First-principles data

We ran r2SCAN ΔSCF on r2SCAN+rVV10 geometries on a C atom (in C2H4O2; bonded to 3 H and C) of reacted acetic acid (turned into C3H7O2 (with CH3 from the slab, on Si)) on TMS-functionalized α-cristobalite SiO<sub>2</sub>(101) with 2.4 O-TMS and 2.4 OH per nm² (coverage 0.61 per nm²) (remark: not checked against measurements; one of several forms of this termination; other products may be lower) and found that its core-level C 1s binding-energy shift (relative to C bonded to 3 H and C in gaseous AcOH) is -1.71 eV, its initial-state part of the C 1s shift (relative to C bonded to 3 H and C in gaseous AcOH) is -0.62 eV and its final-state (screening) part of the C 1s shift (relative to C bonded to 3 H and C in gaseous AcOH) is -1.09 eV.